At the SCAN level, cubic Sn$_4$SbAs$_3$ [Pm$\bar{3}$m] (remark: doubtful: it includes the strain energy of another functional's geometry) shows a mixing enthalpy with respect to Fm$\bar{3}$m SnAs and Fm$\bar{3}$m SnSb of 33.90 meV atom⁻¹.